formula; space group; case; theory; principal ¹⁴N hyperfine value (smallest in size) [MHz]; principal ¹⁴N hyperfine value (middle in size) [MHz]; principal ¹⁴N hyperfine value (largest in size) [MHz]; core-polarization part of the isotropic ¹⁴N hyperfine coupling [MHz]
gallium mononitride; -; In replacing Ga neighboring Ca replacing Ga, charge 0, spin 1/2, about C1 symmetry, nucleus: N with 4 Ga at 1.92 to 1.96 Å, 2.88 Å from the atom with the most spin; HSE06; 0.66; 0.67; 10.8; -3.33
wurtzite AlN; P63mc; Ga on Al's site next to a vacancy of Al, charge -2, spin 1/2, about Cs symmetry, nucleus: N with 2 Al at 1.86 Å and 1 Ga at 1.92 Å, with the most spin; HSE06; -3.82; -4.50; 108; -37.4